First-principles data

The ligand transfer F* + AlCl2(CH3) → Cl* + AlFCl(CH3), which hands Cl to a top Al atom (originally bonded to 2 O and 2 F) on amorphous Al2O3 (7.2 F nm⁻²) (lateral cell area of 1.11 nm²) was studied in r²SCAN+rVV10 (remark: this method missed its lab check on barriers; a higher saddle may lie on the way; one patch of a glass that a learned potential made; the surface is metastable, as it has a lower form), where its energy barrier from the adsorbed state equals 0.64 eV, its apparent activation barrier relative to the separated reactants equals -1.31 eV, its energy barrier of the back reaction from the adsorbed products equals 0.18 eV and its overall barrier including desorption (largest rise from any state to a later one) equals 1.95 eV.
Within r²SCAN+rVV10, the etch step (*Ge)SiBr3 + Br(g) → *Ge• + SiBr4(g) (Br• breaking the last Si-Ge back bond, from the Si side) on Ge(111) with one H on each top Ge atom (lateral cell area of 1.25 nm²) (remark: this method missed its lab check on barriers; a barrierless path may exist; its electronic state is in doubt; semilocal DFT tends to lower or remove radicals' barriers; the gas has taken charge in one state, which semilocal DFT tends to put too low) is found to have an energy barrier from the adsorbed state of 0.16 eV.
The reaction O-H* + ZnEt2 → O-ZnEt* + C2H6 (first ligand exchange) on (0001) surface of β-Si3N4 covered by 6.0 OH and 6.0 NH per nm² (1.50 nm² slab cell) was studied in HSE06-D3(BJ)//r²SCAN+rVV10 (remark: r2SCAN+rVV10 missed its lab check on barriers), where its energy barrier measured from the adsorbed state equals 0.79 eV, its relative energy of the transition state (zero = separated reactants) equals 0.16 eV, its reverse barrier height with respect to the products in their adsorbed state equals 1.79 eV and its overall energy barrier including desorption (largest rise from any state to a later one) equals 0.79 eV.
The reaction O-Mn(C5H5)* + H2S → O-Mn(SH)* + CpH (co-reactant's ligand exchange; following O-H* + MnCp2 → O-Mn(C5H5)* + CpH; the grafted Mn is bonded to one O and one OH of the surface) on α-cristobalite SiO2(101) with 4.9 Q3 silanols (single Si-OH) per nm² (1.63 nm² slab cell) was studied in ωB97M-V//r²SCAN+rVV10 (remark: r2SCAN+rVV10 missed its lab check on barriers; the reference surface isn't in its lowest form; the reference surface relaxed to a lower form), where its energy barrier measured from the adsorbed state equals 0.68 eV, its relative energy of the transition state (zero = separated reactants) equals 0.15 eV, its reverse barrier height with respect to the products in their adsorbed state equals 1.02 eV and its overall energy barrier including desorption (largest rise from any state to a later one) equals 0.81 eV.
Within RPBE//r²SCAN+rVV10, the reaction Si(SiH3)4(g) → Si(SiH3)3* + SiH3* (dissociative adsorption; the two halves go to facing atoms of two dimer rows) at whichever two nearby dimer atoms give the lowest path (bare Si and bare Si) on clean Si(001)-2×1 (2.36 nm² cell) (remark: r2SCAN+rVV10 missed its lab check on barriers; a barrierless path may exist; a lower path may exist; a spin crossing wasn't calculated; other bonds change too; the saddle covers only part of the step; the saddle may be that of another motion) is found to have an energy barrier measured from the adsorbed state of 0.23 eV, a relative energy of the transition state (zero = separated reactants) of 0.39 eV, an E_a,rev of 3.02 eV and an E_a,overall (largest energy increase from any state to a later one) of 0.39 eV.
Within RPBE//r²SCAN+rVV10, the etch step (*Ge)2(*GeH)Si(OH) + H2O(g) → (*Ge)2Si(OH)2 + *GeH2 (H2O breaking the Si-Ge dimer bond) on Si0.5Ge0.5(100), with OH on each dimer's Si and H on its Ge, on alternate sides of the row (at the Si that starts bonded to O at 1.66, Ge at 2.39, Ge at 2.39 and Ge at 2.46 Å, whose 2.46 Å bond breaks, 1.22 nm² cell) (remark: r2SCAN+rVV10 missed its lab check on barriers; one random arrangement of the alloy) is found to have an activation energy E_a with respect to the adsorbed reactant state of 1.51 eV, a transition state energy E_TS referenced to the free reactants of 1.23 eV and an E_a,rev of 1.49 eV.